In<sub>2</sub>Al<sub>2</sub>BAs<sub>3</sub>P<sub>2</sub> (Cm, no. 8); HSE; energy of mixing from In2Al2BP5 and In2Al2BAs5 in the Cm structure: 16.23 meV/atom